Task: estimate the r²SCAN result for Mg2Ga2Sn (P4/mbm).
Answer: Ga NQCC (absolute value) 14.6 MHz, highest-frequency Ga NQR line 7.33 MHz, electric field gradient (EFG) V$_{zz}$ at tin nuclei -4.45 ×10²¹ V/m² and EFG asymmetry parameter η at the Sn site 0.00

Q: What does r²SCAN give for Ga$_{4}$Au$_{3}$MgLa$_{2}$ (P-4m2, No. 115)?
A: The Mg NQCC (absolute value) is 4.67 MHz and the highest-frequency Mg NQR line is 1.40 MHz.